First-principles data

According to r²SCAN, RaMo₃Sb₃ in P6₃/m, no. 176 has a mean atomic volume of 27.6 Å³/atom.